When a surface Ir atom (bonded to 9 Ir, and to Br of the adsorbate; 1.2 Å below the adsorbate-free surface's top heavy atom) beside intact adsorbed Br2 on Ir(111), with a quarter layer of O in fcc hollows (2×2) (coverage 0.98 per nm²) is calculated with RPBE ΔSCF on r2SCAN+rVV10 geometries (remark: at best metastable, as a reacted form is lower), the EB(Ir 4f7/2) (EF = 0, calibrated to one experimental line) is 60.48 eV and the ΔEB(Ir 4f7/2) relative to the substrate line is -0.33 eV.